Calculations on the reaction N2H4* → NH2NH* + H* on Ru(10-15) precovered with 2.2 tmm per nm² (1.35 nm² cell, tmm: trimethylenemethane) with harmonic transition-state theory on optB88-vdW//rev-vdW-DF2 (remark: the same calculation in rev-vdW-DF2 missed its lab check on clean surfaces' barriers; the layer rearranges into a lower form than its reference; the layer has a lower arrangement that the search missed; counts from the reactant's rearranged layer; the search may have missed a lower arrangement of the layer) yield a log10 of the forward rate constant in s⁻¹ (200 °C) of 8.5, a log10 of the forward rate constant in s⁻¹ (300 °C) of 9.4, a log10 of the forward rate constant in s⁻¹ (400 °C) of 10.0 and a log10 of the backward rate constant in s⁻¹ (300 °C, per site at unit coverages) of 4.9.

Calculations on 6-atom Mg cluster on the clean buckled-dimer Ge(100)-p(2×2) surface (lowest form found, unreacted with the surface) with PBEsol (remark: the same calculation in r2SCAN+rVV10 missed its lab check; an atom lies within the surface; a larger cell may hold a lower, longer shape; rests on an intact structure that is metastable against reacting with the surface; the flat form isn't level) yield a binding energy per atom against isolated adatoms (positive if bound) of 0.12 eV, an energy per atom relative to the bulk metal of -0.19 eV, a binding energy per atom against free atoms (positive if bound) of 1.91 eV, an energy to split into adsorbed clusters of 4 and 2 atoms of 0.29 eV and an energy to split into adsorbed clusters of 3 and 3 atoms of 0.34 eV.

Calculations on an O atom (bonded to 3 In and 1 Zn; 3.21 Å from the defect) at an O vacancy with one H 3.2 Å away (charge -1; as H on metal; the missing O was bonded to 3 In and 1 Ga; the metals nearest to the vacant site are Zn at 1.4 Å, In at 1.8 Å, In at 2.3 Å, Ga at 3.0 Å and Ga at 3.5 Å) in low-density amorphous structure of InGaZnO4 at 5.53 grams per cubic centimetre with LAK on r2SCAN geometries (remark: such values missed their lab check; a learned potential made the glass; metals trap two of the electrons, and in HSE06 such forms are almost never as stable as charge +1; includes a lasting rearrangement of the glass) yield a quadrupole coupling C_Q of ¹⁷O of -1.64 MHz.

Calculations on [Cr(H3SiO4)2(H2O)4]⁺ in aqueous solution (octahedral, quartet, ligand bound by 2 O, protonated at O ×6; ligand, in any protonation state: silicate) with B3LYP-D4/C-PCM with no outer waters yield a highest harmonic wavenumber of 3819 cm-1.

Calculations on a Zn atom (bonded to 4 O; 2.47 Å from the defect) at interstitial H (charge +1; as a hydroxyl; nearest metals Ga at 2.4 Å, Ga at 2.5 Å, Zn at 2.5 Å, Ga at 2.6 Å and Ga at 3.4 Å) in a-GaZnO (Ga:Zn = 2:1) with r2SCAN (remark: not checked against measurements; a learned potential made the glass; includes a lasting rearrangement of the glass; without the cell's charged background, about 0.2 eV higher per unit of positive charge; with the core hole its sign may differ) yield an initial-state Zn 1s binding-energy shift (relative to its element's mean in the defect-free film) of 0.07 eV and an initial-state Zn 1s binding-energy shift (relative to the same atom without the defect) of -0.08 eV.

With transition-state theory with Eckart tunneling on PBE0-D3(BJ)//ωB97X-D3(BJ), we obtain for the gas-phase ligand-exchange reaction HfF4 + SiH(CH3)3 → HfHF3 + SiF(CH3)3 (remark: not checked against measurements) a log10 of the rate constant in cm³ molecule⁻¹ s⁻¹ (100 °C, high-pressure limit) of -25.4, a log10 of the rate constant in cm³ molecule⁻¹ s⁻¹ (200 °C, high-pressure limit) of -23.1, a log10 of the rate constant in cm³ molecule⁻¹ s⁻¹ (300 °C, high-pressure limit) of -21.6 and a log10 of the rate constant in cm³ molecule⁻¹ s⁻¹ (400 °C, high-pressure limit) of -20.5.

Calculations on the elementary step Ir(CH2CHCH2)3* → Ir(CH2CHCH2)2(CH2CCH2)* + H* on NH-covered Ir(111) with 3.7 preadsorbed NH per nm² (1.61 nm² cell) with r2SCAN+rVV10//rev-vdW-DF2 (remark: the same calculation in rev-vdW-DF2 missed its lab check on clean surfaces' barriers; counts from the reactant's rearranged layer; the top may be too high, as its layer is in a higher form than the reactant's; the search may have missed a lower arrangement of the layer; the barrier may be too low, as DFT didn't follow the whole path; any barrier to entering the layer is left out) yield an energy of the transition state relative to the gas-phase reactant of -0.84 eV.

With transition-state theory with Eckart tunneling on PW6B95-D3(BJ)//ωB97X-D3(BJ), we obtain for the gas-phase formation of SiBr(NH2)3 and HBr from SiBr2(NH2)2 and NH3 by protonolysis (remark: the same calculation in ωB97M-V missed its lab check on rates; a lower saddle may exist) a log10 of the rate constant in cm³ molecule⁻¹ s⁻¹ (100 °C, high-pressure limit) of -14.6, a log10 of the rate constant in cm³ molecule⁻¹ s⁻¹ (200 °C, high-pressure limit) of -14.5, a log10 of the rate constant in cm³ molecule⁻¹ s⁻¹ (300 °C, high-pressure limit) of -14.4 and a log10 of the rate constant in cm³ molecule⁻¹ s⁻¹ (400 °C, high-pressure limit) of -14.3.

With HSE06 (relaxed in HSE06), we obtain for O-site vacancy in amorphous quaternary In–Ga–Zn–O, In:Ga:Zn = 1:4:1 (mean over sites) (remark: a learned potential made the glass; not checked against measurements; the RPA puts such levels lower in energy; some of its traps are shallow in r2SCAN, and may ionise in a larger cell) a transition level below conduction band (+2/0, after any downhill hop at each charge) of 0.15 eV.

With r2SCAN, we obtain for the O-decorated Σ5 (210)[001] symmetric tilt grain boundary in bcc W (interstitial, 1.11 solute atoms per nm²) a shortest O-W distance of 2.04 Å, a Bader charge of the O solute of -1.30 e and an expansion normal to the boundary, relative to the clean one of 0.05 Å.

With HSE06, we obtain for a Ga vacancy with added H near the interface of pseudomorphic Al0.25Ga0.75N on GaN(0001) (4.2 Å into the Al0.25Ga0.75N from interface 1, the Ga face, (0001), of GaN against Al0.25Ga0.75N) (remark: one site in one model; not checked against measurements) a binding energy (positive if bound) relative to a free H atom (charge 0 before and after) of 4.82 eV, a binding energy (positive if bound) relative to a free H atom (charge -1 before and after) of 4.95 eV, a binding energy (positive if bound) relative to a free H atom (charge -2 before and after) of 5.03 eV, a binding energy (positive if bound) relative to a free H atom (Fermi level at mid-gap of GaN) of 4.95 eV and a binding energy (positive if bound) relative to a free H atom (Fermi level at the CBM of GaN) of 4.00 eV.

Calculations on an In atom (bonded to 4 O and 1 H; to 5 O without the defect; 1.87 Å from the defect) at interstitial H (charge -1; as H on metal; nearest metals Zn at 1.6 Å, In at 1.9 Å, Zn at 2.7 Å, Zn at 3.0 Å and Zn at 3.1 Å) in a-InZnO (In:Zn = 1:3) with HSE06 on r2SCAN geometries (remark: such values missed their lab check, which had only other elements; a learned potential made the glass; usually not the lowest form at this charge) yield a quadrupole coupling C_Q of ¹¹⁵In of -52 MHz.

Calculations on the band of the O-H stretch of OH bonded to Si (2 modes per cell) at the reacting site before the step O-H* + Hf(NMe2)4 → O-Hf(NMe2)3* + HNMe2 on Si0.5Ge0.5(100) with each dimer bearing OH at its Si end and H at its Ge end, on alternating sides from dimer to dimer along the row (1.2 nm² cell) with r2SCAN+rVV10 (remark: one random arrangement of the alloy) yield a mean length of the stretching bonds of 0.962 Å and a Cartesian force constant between the bond's two atoms (along the bond) of 49.6 eV/Å².

Calculations on a free-standing [2-1-10] NW (diameter 1.25 nm) of rhenium in P6_3/mmc (23 atoms per repeat) with RPBE on rescaled r2SCAN geometries yield a density of states at the Fermi level of 1.02 states/(eV atom).

With HSE06 on r2SCAN+rVV10 geometries, we obtain for a free-standing (110) slab of monoclinic (P21/c) Hf0.5Zr0.5O2 with 8 cation layers (Hf and Zr in alternate planes, with 1 × (3 O replaced by 2 N) on each face per 38 Å² cell) (remark: not checked against measurements) a surface energy (mean of both faces, relative to the crystal and free NH3 and H2O at 0 K) of 3.32 J/m², an energy relative to the bulk monoclinic (P21/c) phase and free NH3 and H2O at 0 K of 989.9 meV per cation, an energy of the crystal that it was cut from relative to the bulk monoclinic (P21/c) phase of 0.1 meV per cation, an energy change from the bare film (per 3 O replaced by 2 N, taking up NH3 and giving off H2O, negative if favorable) of 4.487 eV, a magnitude of the difference between its faces' vacuum levels of 0.33 eV and a change in ionisation energy from the bare film (from the bulk band edge, mean of both faces) of -0.20 eV.

Calculations on Gd-doped polar orthorhombic HfO2 (Pca2₁) with Gd on 12.5% of cation sites and charge-compensating vacancies on 3.12% of O sites ((111) film at -2% biaxial strain, one quasi-random Hf28Gd4O62 cell, uniform polarization reversal with the polar and spacer layers swapping roles) with LDA (remark: not checked against measurements; includes an atom's hop to another site) yield a switching barrier of 56.4 meV per formula unit, an energy of the reversed state relative to the start, with the dopants left in place of 51.8 meV per formula unit and a spontaneous polarization (half the charge switched along c) of 46.7 μC/cm².

With r2SCAN+rVV10, we obtain for a Si atom (in C3H9Si; bonded to 3 C, and to F of the surface) of reacted SiMe3Cl (split into C3H9FSi (with F from the slab, with no bond to the surface) and Cl (on In)) on fluorinated (111) face of bixbyite-structured In2O3 carrying 3.4 bridging fluorine atoms per square nanometer (coverage 0.56 per nm²) (remark: other products may be lower) a bond length Si-C of 1.85 Å, a bond length Si-F (to the surface) of 1.66 Å and a height above the adsorbate-free surface's top heavy atom of 1.8 Å.

With rev-vdW-DF2, we obtain for the surface reaction Al(CH3)2* + RuCl2(CO)3* ⟶ Al(CH3)2Cl* + RuCl(CO)3* on the Al/Ru-terminated RuAl(110) slab (remark: this method puts whole depositions too far uphill) a reaction energy (each species adsorbed separately) of -0.67 eV.

With r2SCAN molecular dynamics, we obtain for the recoil ejection of AlO from the surface of initially bare Al(111), then modified (added O: 3.6 per nm²) (kick along the outward normal to the group AlO as a whole with ligands that it shared with its neighbours, which has 6 Al-Al, 1 Al-O and 2 O-Al bonds to the surface and whose Al lies 0.61 Å below the highest atom, 0.83 nm² cell at 0 K, one trajectory after a recoil of 12.33 eV) a force pulling the AlO back (at 7.28 fs) of 2.77 eV/Å, a force pulling the AlO back (at 14.6 fs) of 3.23 eV/Å, a force pulling the AlO back (at 22.01 fs) of 3.49 eV/Å, a force pulling the AlO back (at 31.16 fs) of 2.99 eV/Å, a force pulling the AlO back (at 40.97 fs) of 2.28 eV/Å and a force pulling the AlO back (at 51.33 fs) of 1.98 eV/Å.

Calculations on interstitial H (charge +1; 5.2 Å into the amorphous HfO2 from the SiO2/HfO2 interface nearest the channel's lower face; nearest its centre are H at 0.0 Å, O at 1.0 Å and O at 2.0 Å) in a stack of HfO2-on-SiO2 dielectric stack on the (110) surface of silicon with PBEsol on HSE06 geometries (remark: atoms' shifts narrowly missed their lab check; one small model of the interface; includes a wider rearrangement of the stack) yield an initial-state O 1s binding-energy shift caused by the defect (one atom 3.5 Å from the defect's centre, the higher in value of 2 sorts there) of 0.04 eV, an initial-state O 1s binding-energy shift caused by the defect (one atom 3.7 Å from the defect's centre) of 0.14 eV and an initial-state O 1s binding-energy shift caused by the defect (mean over 2 atoms 3.8 Å from the defect's centre) of 0.12 eV.

With PBE0-D3(BJ)//ωB97X-D3(BJ), we obtain for the gas-phase protolysis Co(acac)2 + CH3CH(CH3)OH → Co(CH3CH(CH3)O)(acac) + Hacac (Hacac: acetylacetone (enol), acac: acetylacetonate) (remark: the same calculation in ωB97M-V missed its lab check on transition metals' reaction enthalpies) a reaction enthalpy at 298 K of 113.1 kJ/mol.

With B3LYP-D4/C-PCM with no outer waters, we obtain for [Fe(C6H5O2)(H2O)4]⁺ in aqueous solution (octahedral, quintet, ligand bound by 1 phenolic O and 1 phenolic OH, protonated at coordinated phenolic O; ligand, in any protonation state: catecholate) a highest harmonic wavenumber of 3835 cm-1.

With RPBE on r2SCAN+rVV10 geometries, we obtain for a shorted capacitor of polar (Pca21) Hf0.5Zr0.5O2 (001) on Ti-ended TiN(111) and under Nb-ended NbN(111) (8 cation planes thick, ordered alloy, rock-salt TiN and rock-salt NbN strained to fit the film, abrupt single-domain model, polarization counted from cubic fluorite) (remark: not checked against measurements; an electrode reconstructed; a band edge may be pinned at the Fermi level; electrons in the film probably pin an interface's barrier; such voltages were far off in lab checks, mostly with the wrong sign) a built-in voltage (top electron barrier minus bottom, at zero displacement field) of 0.05 V.

With r2SCAN, we obtain for phosphorus trapped by the silicon vacancy in tungsten silicide in I4/mmm (P next to 5 W and 9 Si) a vibrational energy ħω of P in the fixed host (lowest of three modes) of 38 meV, a vibrational energy ħω of P in the fixed host (middle of three modes) of 38 meV and a vibrational energy ħω of P in the fixed host (highest of three modes) of 41 meV.

With r2SCAN-D4/SMD//B3LYP-D4, we obtain for the aqueous cleavage of the Ge-Si bond of Ge(SiH3)(OH)2-SiH3 (a cluster model of SiGe) by water (1 further explicit water, in pure water, direct path with no adduct) (remark: this method missed its lab check; the change with temperature is unreliable; ωB97M-V's barriers for Ge and SiGe are far above those from measured etch rates) a log10 of the Eyring rate per bond in s⁻¹ (80 °C, in pure water) of -11.7 and a log10 of the Eyring rate per bond in s⁻¹ (160 °C, in pure water) of -8.4.

With a mean-field microkinetic model on optB88-vdW//rev-vdW-DF2 (worse than guessing on published processes), we obtain for thermal atomic layer deposition of NiSi on the Ni/Si-terminated NiSi(010) surface (axes b < a < c) using NiCl2, followed by SiCl4 and then H2 (doses: 10 Pa for 2 s then 100 Pa for 10 s then 100 Pa for 10 s, with 5 s purges) (remark: this model missed its lab check; growth may be false or begin too cold, as the functionals may put it too far downhill; growth from the precursor alone may be false; saturation is unsure, as dense layers rebuild the surface; self-limited growth, off the film's composition) a net Ni growth per cycle (200 °C) of 1.8 atoms/nm² and a net Si growth per cycle (200 °C) of 0.00 atoms/nm².

Calculations on the decomposition of MoCl4* to MoCl3* + Cl* over silicon-terminated Mo3Si(110) with preadsorbed hydrogen (14.8 atoms/nm²) (1.35 nm² cell) with rev-vdW-DF2 (remark: the saddle has no imaginary mode on a rigid slab; the layer rearranges into a higher form than its reference, and a lower one may exist) yield a Mo-Cl distance in the transition state (breaking bond) of 3.47 Å, a net Bader charge on the adsorbate in the transition state of -1.37 e and a zero-point correction to the forward barrier of -0.02 eV.

Calculations on an O atom (bonded to 1 In and 2 Ga; 3.43 Å from the defect) at interstitial H (charge -1; as H on metal; nearest metals Ga at 1.7 Å, Ga at 1.8 Å, Ga at 2.7 Å, Ga at 3.2 Å and Ga at 3.2 Å) in a-InGaO (In:Ga = 1:5) with LAK on r2SCAN geometries (remark: such values missed their lab check; a learned potential made the glass; usually not the lowest form at this charge) yield a quadrupole coupling C_Q of ¹⁷O of 4.64 MHz.

With HSE06 on r2SCAN geometries, we obtain for a Zn atom (with a share of the trapped electrons; neighbours O at 1.95, 2.02 and 2.02 Å; nearest metal In at 2.55 Å; 4.16 Å from the defect) at interstitial H (charge -1; as a hydroxyl; nearest metals Zn at 2.4 Å, Zn at 2.4 Å, Zn at 2.7 Å, Zn at 2.7 Å and Zn at 3.0 Å) in a-InZnO (In:Zn = 1:5) (remark: such values missed their lab check; a learned potential made the glass; it may ionize in a larger cell; metals trap two of the electrons, and in HSE06 such forms are almost never as stable as charge +1; includes a lasting rearrangement of the glass) a quadrupole coupling C_Q of ⁶⁷Zn of 21.9 MHz and a field-gradient asymmetry η of 0.18.

Calculations on Al on Si's site next to Ti on Si's site in β-Si3N4 in P63/m (charge -1) with r2SCAN (remark: such values missed their lab check) yield an initial-state Si 2p binding-energy shift from the perfect crystal (one atom 4.2 Å from the defect's centre) of -0.41 eV and an initial-state N 1s binding-energy shift from the perfect crystal (one atom 4.4 Å from the defect's centre) of -0.11 eV.

Calculations on the reaction Sc(CF3COO)* + 2 F* → Sc vacancy + ScF2(CF3COO)(g) at a top Sc atom (originally bonded to 5 F) on five-coordinate site of ScF3(100) (1.62 nm² cell) with rev-vdW-DF2//r2SCAN+rVV10 (remark: not checked against measurements; includes a rearrangement of the surface; the vacancy's form may be peculiar to r2SCAN+rVV10) yield a desorption energy of the etch product of 5.36 eV.

With r2SCAN, we obtain for substitutional Ti on the Si site at the Si-core 90° Shockley partial in carborundum in F-43m (Burgers vector 1/6⟨112⟩, line along ⟨110⟩, glide plane (111), core structure: glide set, with the double-period reconstruction, one defect per 12.3 Å of line) (remark: this method missed its lab check in Si) a binding energy to the dislocation (positive if they attract, charge 0) of 0.83 eV.